With DFT-r2SCAN, we obtain for the CoPdNi<sub>2</sub>(11-20) surface in P3m1 (film 5.1 angstroms in thickness) a vacuum work function of 4.41 eV. With DFT-r2SCAN, we obtain for a neutral missing cobalt atom (V<sub>Co</sub>) in CoNi<sub>4</sub> in R-3m (Co-rich environment, 35 atoms per supercell) (remark: doubtful: it includes the strain energy of another functional's geometry) a formation energy of 1.59 eV.